Computed values

1. one added water molecule (whole or as two hydroxyls) in amorphous In-Zn oxide (In:Zn = 1:3), at a site beside a void where it rests at charge 0 as two hydroxyls, with O bonded to Zn at 2.01 Å, Zn at 2.04 Å, Zn at 2.06 Å, and O bonded to Zn at 2.04 Å, Zn at 2.08 Å, Zn at 2.09 Å, Fermi level at the conduction band minimum, against water vapour: DD-PBE0 (remark: a learned potential made the glass; not checked against measurements, and a related check on crystals missed; without dispersion; one site in one model) energy of formation for charge state 0 -1.35 eV
2. Cl substituting for Cu at the coincidence interface of Al-terminated θ-CuAl2(001) with TiN(001), one solute atom per 0.72 nm², matched at 1:4 surface cells, rotated by 0°, TiN strained by 0.3% and 0.3%: PBEsol (remark: the same calculation in r2SCAN missed its lab check; an idealized interface, with no sites tried inside the TiN) change in ideal work of separation per segregant atom, Rice-Wang thermodynamic model, segregant on the CuAl2 fracture surface (negative if embrittling) -1.99 eV
3. otherwise H-passivated Si(001)-2×1 surface, reaction H2S(g) → SH* + H* (dissociative adsorption) at the two atoms of one dimer (bare Si and bare Si), 2.36 nm² surface cell: rev-vdW-DF2//r²SCAN+rVV10 (remark: not checked against measurements) adsorption energy before reaction (negative if bound) -0.68 eV, reaction energy from separated reactants to product -2.53 eV
4. bare Cu(111), one impact of a neutral 5 eV H atom, incident along the normal, aimed at a point 0.1 Å from the highest Cu atom, on a line that passes 0.10 Å from Cu at the top and 1.36 Å from Cu 2.1 Å below the top, slab at 0 K, depths below the host's highest atom, negative above it: r²SCAN molecular dynamics (remark: the total energy wasn't well conserved; one trajectory, not a mean; leaves out the loss to the electrons, which may be larger) lattice kinetic energy of the slab at time 10.3 fs 0.33 eV, lattice kinetic energy of the slab at time 51 fs 0.07 eV
5. the reaction SiClI2* → SiI2* + Cl* on Si-terminated TiSi(210) (axes b < c < a): rev-vdW-DF2 (remark: not checked against measurements; a bond is so stretched that an adsorbate may be little more than its pieces) surface reaction energy ΔE, each adsorbate in its own cell -0.24 eV
6. vacuum-separated Hf0.5Zr0.5O2 (011) slab containing 8 cation layers and constructed from the monoclinic structure (space group P21/c), 5 H2O adsorbed on each side of the slab per 38 Å² cell, alternating Hf and Zr cation planes: one-shot HSE06 on r²SCAN+rVV10 orbitals and geometries (remark: not checked against measurements; some molecules are loosely bound and turn easily; sensitive to the arrangement of H; the k-mesh can miss a band edge) E_vac − E_CBM(bulk) averaged over both faces 1.10 eV
7. clean m-HfO2(-111), one impact of a neutral 25 eV Cl atom, incident along the normal, on a line that passes 0.80 Å from O 1.2 Å below the top and 1.59 Å from Hf 1.2 Å below the top, slab at 0 K: r2SCAN (remark: not checked against measurements; one trajectory, not a mean) lasting energy change (of the relaxed slab holding the Cl and whatever left it, at rest, over the untouched slab and the free projectile) -0.08 eV
8. melt-quenched amorphous InGaZnO4 (quench rate 3 K/ps), O atom (bonded to 1 In, 1 Ga and 1 Zn; to 1 In, 1 Ga and 2 Zn without the defect; 3.39 Å from the defect) at an O vacancy (charge 0; the missing O was bonded to 1 In, 1 Ga and 2 Zn; nearest metals Zn at 1.7 Å, Ga at 1.8 Å, Zn at 2.3 Å, In at 2.4 Å and Zn at 2.9 Å): r2SCAN (remark: not checked against measurements; a learned potential made the glass; with the core hole its sign may differ) O 1s binding energy shift in the initial-state approximation, relative to the O mean in the pristine film -0.15 eV, O 1s binding energy shift in the initial-state approximation, relative to the same atom without the defect -0.51 eV
9. Al2O3 (amorphous, 7.2 surface F per nm²), surface Al atom (bonded to 3 O, and to F of the adsorbate; 2.8 Å below the adsorbate-free surface's top heavy atom) beside reacted XeF2 (split into Xe (with no bond to the surface) and 2 × F (on Al)), surface coverage 0.90 nm⁻²: r²SCAN ΔSCF on r²SCAN+rVV10 geometries (remark: its lab check passed, but had no case like this; one small patch, and a learned potential made the glass; the surface is metastable, as it has a lower form; its calibration, in a metal, may not carry over; other products may be lower) Al 2p3/2 binding energy (referenced to the vacuum level of the adsorbate-free surface, calibrated to one measured line) 82.19 eV
10. the gas-phase dissociative electron attachment e⁻ + IrHF → IrH + F⁻: r²SCAN-D4//ωB97X-D3(BJ) (remark: not checked against measurements; a ground state's spin is unsure) E_th (thermochemical, 0 K) 0.78 eV
11. Si0.5Ge0.5(100)-(2×1), with one H on each dimer atom, then modified (H replaced by F: 1.6 per nm²), recoil ejection of SiF from the surface, outward momentum normal to the surface imparted to the entire SiF moiety, attached via 3 Si–Ge bonds with its Si lying 1.53 Å beneath the topmost atom, 1.22 nm² simulation cell, 0 K: r²SCAN molecular dynamics (remark: not checked against measurements) estimated outward kinetic energy of the ejected SiF after a recoil of 7.469 eV 0.16 eV, estimated outward kinetic energy of the ejected SiF after a recoil of 8.512 eV 1.56 eV
12. elementary step CF3C(O)CCOH* + * → CF3C(O)CCO* + H* on Ir(211): rev-vdW-DF2 O-H separation at the saddle point for the dissociating bond 1.33 Å, magnitude of the imaginary frequency at the transition state in the rigid-slab approximation 1155 cm^-1, q_Bader(ads) at the TS -0.57 e, zero-point energy correction to the forward activation energy -0.20 eV